rev-vdW-DF2 run on Pt2S6Sn (#162), (0001) plane strained biaxially by +2% finished: mean electron mass = 0.77 electron masses
PBE+D4 run on Al3As2Sb (#119) (remark: doubtful) finished: mean electron mass = 0.14 electron masses
optB88-vdW run on AlN2Y (#156) finished: mean electron mass = 0.30 electron masses
GGA-PBE run on Mg3SeTe2 (Imm2) finished: mean electron mass = 0.18 electron masses
optB88-vdW run on tetragonal scheelite INaO4, under biaxial strain of +3% in the (001) plane, other dimensions fixed finished: mean electron mass = 0.55 electron masses
PBE+D3(BJ) run on AgBaLaO6Te (#216) finished: mean electron mass = 0.38 electron masses
GGA-PBEsol run on AlTaO4 (Pbcn), +1% biaxial strain in the (001) plane, other dimensions held finished: mean electron mass = 0.88 electron masses
GLLB-SC run on ordered Cd0.25Zn0.75O (#8), [100] axis strained uniaxially by +1% finished: mean electron mass = 0.20 electron masses
revPBE run on SSeSnZn (#156) finished: mean electron mass = 0.43 electron masses
GGA-PBE run on lithium metaaluminate (#160), 4.5 GPa finished: mean electron mass = 0.49 electron masses
vdW-DF-C09 run on BaCaO6Sn2 (#123) finished: mean electron mass = 0.17 electron masses
GGA-PBE run on M'-yttrium tantalate finished: mean electron mass = 1.72 electron masses
GGA-PBE run on ordered Ga0.5Al0.5N (#31) finished: mean electron mass = 0.23 electron masses
GGA-PBE run on AlIn3N6Sc2 (#69), [010], [001] shear strain component = +1.5% finished: mean electron mass = 0.12 electron masses
GGA-PBEsol run on Cs2LiVS4 (Fddd), +2.4% uniaxial strain along [010] finished: mean electron mass = 1.52 electron masses
GGA-PBE run on NbO5Ta (#6), [100] axis strained uniaxially by -2.25% (remark: doubtful) finished: mean electron mass = 0.52 electron masses
TPSS run on cubic MgO6Pb2Te finished: mean electron mass = 0.47 electron masses
GGA-PBE run on ScCu2GaO4 (P-3m1), -1.5% biaxial strain in the (0001) plane finished: mean electron mass = 0.47 electron masses
PBEsol+U run on zirconium orthosilicate (#5) finished: mean electron mass = 0.67 electron masses
LDA run on indium monotelluride, 2D sheet (remark: doubtful) finished: mean electron mass = 0.13 electron masses
GGA-PBEsol run on CsCuNa2Se2 (#99) finished: mean electron mass = 0.14 electron masses
revPBE run on InN5Sc3Y (#65) finished: mean electron mass = 0.30 electron masses
PBEsol+D3(BJ) run on tetragonal lanthanum oxychloride, under biaxial strain of +4.5% in the (100) plane, other dimensions fixed finished: mean electron mass = 1.34 electron masses
GGA-PBE run on Bi3AsO7 (P-1) finished: mean electron mass = 0.95 electron masses
WC run on strontium hafnate (#74), (001) plane strained biaxially by -3% finished: mean electron mass = 0.55 electron masses
RPBE run on InAl2GaPAs3 (Pm) (remark: doubtful) finished: mean electron mass = 0.11 electron masses
GGA-PBE run on C2SiTi (#156) (remark: doubtful) finished: mean electron mass = 0.68 electron masses
GGA-PBE run on AlGaLa2O6 (#148), 10 GPa finished: mean electron mass = 1.41 electron masses
GGA-PBE run on ordered Ga0.5Al0.5P (#115) (remark: doubtful) finished: mean electron mass = 0.40 electron masses
vdW-DF-C09 run on ordered Sn0.5Ge0.5N (#46), (001) plane strained biaxially by -0.75% finished: mean electron mass = 0.25 electron masses
LDA run on ordered In0.8Ga0.2N (#166) (remark: doubtful: the gap is so narrow that the bands may be inverted) finished: mean electron mass = 0.21 electron masses
GGA-PBE run on defect chalcopyrite ZnGa2Se4 (I-4), +2% biaxial strain in the (001) plane, other dimensions held finished: mean electron mass = 0.14 electron masses